First-principles data

PW91 predicts that Sn2Cu3Co3 (R3m) (remark: doubtful: it includes the strain energy of another functional's geometry) has a heat of formation of 0.14 eV atom⁻¹.
MACE-MPA-0+D3(BJ) (machine-learned potential) gives CaMg2As2 (P-3m1) a heat of formation of -0.97 eV atom⁻¹.
PET-MAD-S 1.6 (machine-learned potential) gives Zn2CdSeTe2 (P3m1) a heat of formation of -0.63 eV atom⁻¹.
PET-MAD-S 1.6 (machine-learned potential) predicts that Hg2SnCdTe4 (Pmmm) has a heat of formation of -0.21 eV atom⁻¹.
PBE+D3(BJ) gives Ga3AlN4 (Pmm2) a heat of formation of -0.38 eV atom⁻¹.
MACE-MPA-0 (machine-learned potential) predicts that Ti4GeSi (P-6m2) has a heat of formation of -0.58 eV atom⁻¹.
Experimentally, GeSb4Te7 (P-3m1) has a formation enthalpy of -135.32 kJ/mol (layered tetradymite-like, 298 K, silver-saturated, extrapolated from 455-505 K, EMF of galvanic cells). DFT (LDA) gives hexagonal GST-147 (remark: doubtful: it includes the strain energy of another functional's geometry) a heat of formation of -0.10 eV atom⁻¹.
rev-vdW-DF2 gives B2NAs (P-6m2) a heat of formation of 0.68 eV atom⁻¹.
DFT-PBEsol gives Zr10AlSi6Sn (P-31m) a heat of formation of -0.76 eV atom⁻¹.
DFT (r2SCAN) gives AlNi2As (Pmn21) a heat of formation of -0.41 eV atom⁻¹.
DFT (LDA) predicts that cubic perovskite PbSnO3 (Pm-3m) has a heat of formation of -1.71 eV atom⁻¹.
DFT-PBEsol gives NbMn2TiO8 (Cmmm) (remark: not the ground state) a heat of formation of -2.34 eV atom⁻¹.
DFT (r2SCAN) gives ZrHfPb2O6 (Fm-3m) a heat of formation of -2.77 eV atom⁻¹.
MACE-MPA-0 (machine-learned potential) predicts that NbMo3S8 (P-6m2) (remark: doubtful: it includes the strain energy of another functional's geometry) has a heat of formation of -0.87 eV atom⁻¹.
DFT-PBEsol gives YSc4N5 (Immm) (remark: doubtful: it includes the strain energy of another functional's geometry) a heat of formation of -2.00 eV atom⁻¹.
DFT (LDA) gives VMgBaO4 (I4mm) a heat of formation of -2.73 eV atom⁻¹.
DFT (LDA) predicts that In3GaAl2N6 (P3m1) (remark: doubtful: it includes the strain energy of another functional's geometry) has a heat of formation of -0.67 eV atom⁻¹.
DFT-PBE predicts that Sm3Ni7As2P2 (C2/m) has a heat of formation of -0.77 eV atom⁻¹.
DFT-PBEsol predicts that MoBC (P-6m2) has a heat of formation of 0.31 eV atom⁻¹.
DFT-PBE predicts that HfZrN2 (P4/mmm) has a heat of formation of -1.87 eV atom⁻¹.
PET-MAD-S 1.6 (machine-learned potential) gives PbMg3Se2Te2 (R3m) a heat of formation of -1.03 eV atom⁻¹.
AM05 gives Te2MoO9 (P-3m1) (remark: doubtful: it includes the strain energy of another functional's geometry) a heat of formation of -1.00 eV atom⁻¹.
optB88-vdW predicts that Ge5SiN8 (I-4) (remark: doubtful: it includes the strain energy of another functional's geometry) has a heat of formation of -0.21 eV atom⁻¹.
DFT (r2SCAN) predicts that CdMg4Te5 (R3m) has a heat of formation of -0.96 eV atom⁻¹.
WC predicts that Hf2LaKO6 (Amm2) has a heat of formation of -3.47 eV atom⁻¹.
rev-vdW-DF2 predicts that CdSnSeTe (P-6m2) has a heat of formation of -0.14 eV atom⁻¹.
DFT (r2SCAN) predicts that In2Ca2O5 (Ima2) (remark: doubtful: it includes the strain energy of another functional's geometry) has a heat of formation of -2.37 eV atom⁻¹.
MACE-MPA-0 (machine-learned potential) predicts that HgMgSe2 (P3m1) has a heat of formation of -0.73 eV atom⁻¹.
Experimentally, Cs2SiF6 (Fm-3m) has a formation enthalpy of -2801 kJ/mol (298 K). DFT-PBE gives Cs2SiF6 (cesium fluorosilicate) (Fm-3m) a heat of formation of -3.16 eV atom⁻¹.
DFT (r2SCAN) predicts that WCdSr2O6 (Imm2) has a heat of formation of -2.57 eV atom⁻¹.
LAK predicts that Zr2HfCN2 (P3m1) (remark: doubtful: it includes the strain energy of another functional's geometry) has a heat of formation of -1.60 eV atom⁻¹.
PET-OMat-S (machine-learned potential) gives SbAgSn2Bi2 (P-6m2) a heat of formation of 0.16 eV atom⁻¹.